According to rev-vdW-DF2, OC(O)CCO* → CC(O)O* + CO* on Ir(100) has a C-C distance in the transition state (breaking bond) of 1.85 Å, a magnitude of the transition state's imaginary frequency (rigid slab) of 508 cm-1, a net Bader charge on the adsorbate in the transition state of -0.97 e and a zero-point correction to the forward barrier of -0.08 eV. At the rev-vdW-DF2 level, the elementary step CHCHCHCHCCH* → CHCHCH* + CHCCH* on HfN(100) with mixed Hf/N termination shows a C-C distance in the transition state (breaking bond) of 2.22 Å, a magnitude of the transition state's imaginary frequency (rigid slab) of 390 cm-1, a net Bader charge on the adsorbate in the transition state of -2.23 e and a zero-point correction to the forward barrier of -0.12 eV.